First-principles data

Within vdW-DF3-opt1, the (010) surface of TcP3 (Pnma) (4.6 Å film) (remark: doubtful: it includes the strain energy of another functional's geometry) is found to have a γ_surf of 1.8 J m⁻². The (110) surface of TiTaFeCo (F-43m) (4.2 Å film) was studied in r²SCAN (remark: doubtful), where its D(E) averaged from about 0.2 eV below to about 0.2 eV above E_F equals 0.883 states/eV per atom, its electron spin polarization in an energy window around E_F equals -19.32 % and its highest spin magnetic moment among all atomic sites equals 1.541 μB. A substitutional Co impurity at the vanadium site in VK₂FCl₄ (P4/mmm) (1/4 substitution) was studied in r²SCAN, where its D(E) averaged from about 0.4 eV below to about 0.4 eV above E_F equals 0.336 states/eV per atom, its electron spin polarization in an energy window around E_F equals 50.10 %, its net spin magnetization integrated over the cell equals 8.31 μB and its highest spin magnetic moment among all atomic sites equals 2.667 μB. A two-dimensional structure of NbOBr₂ was studied in HSE06, where its cell length a equals 3.895 Å, its lattice parameter b equals 7.016 Å and its z_max − z_min of the atomic positions equals 4.176 Å.